Relaxed structures from a DFT study of the etch step *AlF2 + *N + HF(g) + HF(g) → *AlF2-F + *N-H + HF(g), where F is shared with Al (HF splitting its H-F bond over AlF2 and N, with a second HF as the proton's relay) on AlN(0001), with three F for every four top Al atoms

They can include metastable forms, forms that only their symmetry keeps from distorting, and reference structures, such as a clean host or a free molecule. Many lattices were held, and may come from another functional. Learned potentials proposed many of the starting structures, and made any amorphous part.

A slab (48 Al, 10 F, 10 H and 48 N atoms), relaxed in r2SCAN+rVV10 with the first 57 atoms held:
116
Lattice="10.7517 0 0 -5.3759 9.3113 0 0 0 22.5" pbc="T T F"
H 1.787 0.009 6
H -0.885 1.552 6
H 1.787 3.095 6
H 7.163 3.113 6
H 4.49 4.656 6
H 1.787 6.216 6
H 7.163 6.198 6
H -0.885 7.759 6
H 1.787 9.302 6
N 7.169 0.002 7.022
N 4.48 1.552 7.022
N 9.854 1.552 7.023
N 1.793 3.105 7.023
N 7.169 3.102 7.022
N -0.896 4.656 7.022
N 4.478 4.656 7.023
N -3.583 6.209 7.022
N 1.793 6.206 7.023
N -0.898 7.759 7.023
N 4.48 7.759 7.022
N -3.583 9.309 7.023
Al 3.621 0.064 7.586
Al 0.896 1.552 7.617
Al 6.198 1.552 7.586
Al 3.621 3.04 7.586
Al -1.755 3.167 7.586
Al 0.823 4.656 7.586
Al 6.272 4.656 7.617
Al -1.755 6.144 7.586
Al 3.621 6.271 7.586
Al 0.896 7.759 7.617
Al 6.198 7.759 7.586
Al 3.621 9.248 7.586
N 3.584 0 9.481
N 8.96 0 9.481
N 0.896 1.552 9.481
N 6.272 1.552 9.481
N -1.792 3.104 9.481
N 3.584 3.104 9.481
N 0.896 4.656 9.481
N 6.272 4.656 9.481
N -1.792 6.207 9.481
N 3.584 6.207 9.481
N -4.48 7.759 9.481
N 0.896 7.759 9.481
Al 1.792 0 10.069
Al 7.168 0 10.069
Al -0.896 1.552 10.069
Al 4.48 1.552 10.069
Al 1.792 3.104 10.069
Al 7.168 3.104 10.069
Al -0.896 4.656 10.069
Al 4.48 4.656 10.069
Al -3.584 6.207 10.069
Al 1.792 6.207 10.069
Al -0.896 7.759 10.069
Al 4.48 7.759 10.069
N -0.868 1.523 11.939
N 1.813 3.123 11.941
N -0.896 4.624 11.903
N 1.761 6.234 11.936
N 7.148 6.196 11.909
N 4.458 7.783 11.924
N -3.552 9.294 11.917
N 7.155 0.032 12.033
N 4.472 1.55 12.043
N 7.169 3.117 11.995
N 4.476 4.652 11.951
N -0.883 7.746 11.954
Al 0.947 1.542 12.485
Al -1.751 3.076 12.547
Al 0.874 4.667 12.526
Al -1.803 6.164 12.479
Al 3.563 6.219 12.5
Al 6.26 7.754 12.472
Al 8.967 0.009 12.622
Al 6.249 4.685 12.601
Al 0.889 7.769 12.636
Al -1.789 9.269 12.6
Al 6.26 1.599 12.689
Al 3.581 3.131 12.66
N 1.063 1.517 14.309
N -1.852 6.046 14.288
N 3.514 6.296 14.318
N 6.231 7.737 14.301
N -1.648 3.006 14.409
N 0.832 4.683 14.379
N 6.242 4.74 14.493
N -1.895 8.983 14.518
N 9.009 0.02 14.57
N 3.522 3.274 14.579
N 0.873 7.769 14.578
N 6.328 1.731 14.675
H 3.981 0.392 15.026
Al 1.675 3.147 14.972
Al 7.375 3.321 15.009
Al 1.801 6.136 15.024
Al -3.559 6.292 14.99
Al 4.518 7.698 14.98
Al -3.716 9.211 15.033
Al -0.65 1.533 15.057
Al -0.924 4.64 15.129
Al -0.938 7.416 15.111
Al 7.175 0.05 15.176
Al 4.423 4.939 15.27
Al 4.764 2.315 15.566
F 0.427 0.161 16.331
F 0.309 2.908 16.275
F 8.216 4.242 16.35
F -0.408 6.094 16.331
F 4.961 6.5 16.326
F 2.497 5.316 16.434
F -2.925 7.21 16.366
F 5.032 3.747 16.606
F 4.117 1.214 16.655
F 7.255 0.018 16.847
